Task: estimate the r2SCAN molecular dynamics result for one impact of a neutral 6.8 eV Xe atom on bare Pt(111) (incident at 45° from the normal, on a line that passes 1.69 Å from Pt at the top and 0.41 Å from Pt at the top, slab at 0 K, depths below the host's highest atom, negative above it) (remark: one trajectory, not a mean).
Answer: depth coordinate of the projectile at time 109.1 fs -2.05 Å, depth coordinate of the projectile at time 135.6 fs -2.03 Å, depth coordinate of the projectile at time 187.1 fs -2.45 Å, depth coordinate of the projectile at time 236.4 fs -3.09 Å, depth coordinate of the projectile at time 285.7 fs -3.76 Å and depth coordinate of the projectile at time 335.2 fs -4.41 Å

Task: estimate the r2SCAN molecular dynamics result for one impact of a neutral 25 eV Ar atom on F-passivated 2×1 Si(100) surface with each dimer atom capped by a single F (incident along the normal, aimed at a point 0.1 Å from the highest Si atom, on a line that passes 0.59 Å from F 1.5 Å above the top and 0.10 Å from Si at the top, slab at 0 K, depths below the host's highest atom, negative above it) (remark: one trajectory, not a mean).
Answer: depth coordinate of the projectile at time 42.2 fs -1.65 Å, depth coordinate of the projectile at time 61.6 fs -1.13 Å, depth coordinate of the projectile at time 103.5 fs -0.95 Å, depth coordinate of the projectile at time 146.3 fs -1.35 Å, depth coordinate of the projectile at time 215.3 fs -2.59 Å and depth coordinate of the projectile at time 247.4 fs -3.21 Å

Q: What does r2SCAN molecular dynamics give for one impact of a neutral 48 eV Ar atom on graphite(0001) (incident along the normal, aimed at a point 0.1 Å from the highest C atom, on a line that passes 0.10 Å from C at the top and 1.36 Å from C at the top, slab at 0 K, depths below the host's highest atom, negative above it) (remark: one trajectory, not a mean)?
A: The depth coordinate of the projectile at time 39.2 fs is -0.16 Å, the depth coordinate of the projectile at time 75 fs is -0.48 Å, the depth coordinate of the projectile at time 88.9 fs is -1.08 Å, the depth coordinate of the projectile at time 102.8 fs is -1.77 Å, the depth coordinate of the projectile at time 128.6 fs is -3.11 Å and the depth coordinate of the projectile at time 140.9 fs is -3.76 Å.

Q: What does r2SCAN molecular dynamics give for one impact of a neutral 15 eV He atom on bare W(100) surface (incidence along the surface normal, impact parameter 0.46 Å with respect to first-layer W and 1.80 Å with respect to W at 1.5 Å depth, surface temperature 0 K, depth counted downward from the top host atom) (remark: one trajectory, not a mean)?
A: The depth coordinate of the projectile at time 14.8 fs is -1.39 Å, the depth coordinate of the projectile at time 17.3 fs is -1.80 Å, the depth coordinate of the projectile at time 19.9 fs is -2.21 Å, the depth coordinate of the projectile at time 22.4 fs is -2.63 Å, the depth coordinate of the projectile at time 27.4 fs is -3.48 Å and the depth coordinate of the projectile at time 29.8 fs is -3.90 Å.

Q: What does r2SCAN molecular dynamics give for one impact of a neutral 35 eV Ar atom on clean monoclinic HfO2(-111) surface (incident along the normal, aimed at a point 0.1 Å from the highest Hf atom, on a line that passes 1.69 Å from O at the top and 0.10 Å from Hf 0.9 Å below the top, slab at 0 K, depths below the host's highest atom, negative above it) (remark: one trajectory, not a mean)?
A: The depth coordinate of the projectile at time 1 fs is -3.52 Å, the depth coordinate of the projectile at time 6 fs is -2.87 Å, the depth coordinate of the projectile at time 11 fs is -2.22 Å, the depth coordinate of the projectile at time 16 fs is -1.57 Å, the depth coordinate of the projectile at time 21.2 fs is -0.93 Å and the depth coordinate of the projectile at time 26.2 fs is -0.52 Å.